formula  symmetry  case  theory  remark  minimum wavelength for anomalous GVD in a waveguide [nm]
La2Be2O5  C2/c  -  MPB, on r²SCAN with the gap of HSE06  -  532
NaTaN2  R-3m, rhombohedral  -  MPB, on r²SCAN+rVV10 with the gap of HSE06  -  708
Ca3Al3SbSi2O14  P321, trigonal  -  MPB, on r²SCAN with the gap of HSE06  -  594
1T-germanium diiodide  -  gap: HSE06  MPB, on r²SCAN with the gap of HSE06  -  757
InGaO2  Pbca, orthorhombic  -  MPB, on r²SCAN with the gap of HSE06  the shortest wavelength that was tried  1207
LaMoN3  C2/c, monoclinic  -  MPB, on r²SCAN with the gap of HSE06  -  697
PbSiO4  P3_121, trigonal  -  MPB, on r²SCAN with the gap of HSE06  -  860
wurtzite-stannite CZGS  Pmn2_1, orthorhombic  -  MPB, on r²SCAN+rVV10 with the gap of HSE06  -  857
hexagonal germanium oxide  -  -  MPB, on r²SCAN with the gap of HSE06  -  664
stannic oxide (SnO2)  P3_121, trigonal  -  MPB, on r²SCAN with the gap of HSE06  -  864
Pb2TiO(AsO4)2  C2/c, monoclinic  -  MPB, on r²SCAN with the gap of HSE06  -  716
Mg2Ge3O8  P4_332, cubic  -  MPB, on r²SCAN with the gap of HSE06  -  587